Cu3Au2, (001) thin film, with a thickness of about 15 Å | HSE06 | calculated band gap: 0.00 eV
(11-20) TiZrAs2 surface (P-3m1, No. 164), 3.7 Å thick | r²SCAN (remark: doubtful) | calculated band gap: 0.00 eV
(100) RuPdSrGe2 surface (I-4m2, No. 119), 8.4 Å thick | HSE06 | calculated band gap: 0.00 eV
Sn3PtS8 (R-3m) | TM | calculated band gap: 1.18 eV
GeBiTe3 (P-31m, No. 162) | evGW0@r2SCAN | calculated band gap: 0.91 eV
Na2O (P42/mnm, No. 136) | HSE06 | calculated band gap: 2.41 eV
Hf2AlC MAX phase (P63/mmc), (11-20) surface, 8.1 Å film | HSE12 | calculated band gap: 0.00 eV
In3AuNi2Y3 (P-62m, No. 189) | HISS | calculated band gap: 0.00 eV
(110) AgNbZr2 surface (P4/mmm, No. 123), 7.2 Å thick | HSE06 | calculated band gap: 0.00 eV
(10-10) Al3PdZr2 surface (P63/mmc, No. 194), 4.6 Å thick | HSEsol+SOC | calculated band gap: 0.00 eV
(11-20) AlZnBa2 surface (R3m, No. 160), 6.7 Å thick | HSE06 | calculated band gap: 0.00 eV
Sc4Pb3O9 (R-3m, No. 166) | mBJ | calculated band gap: 3.32 eV
(100) Ga5Co2La surface (Immm, No. 71), 9.9 Å thick | LDA | calculated band gap: 0.00 eV
(0001) Ti12Zr6O surface (R-3m, No. 166), 9.6 Å thick | r²SCAN | calculated band gap: 0.00 eV
ZrSr3Ba3O8 (C2/m, No. 12) | B3PW91 | calculated band gap: 4.71 eV
(001) Ni2B surface (Pnma, No. 62), 6.2 Å thick | GGA-PBEsol | calculated band gap: 0.00 eV; vs lab value: bulk Ni2B (I4/mcm): band gap 0 eV (metallic, no gap)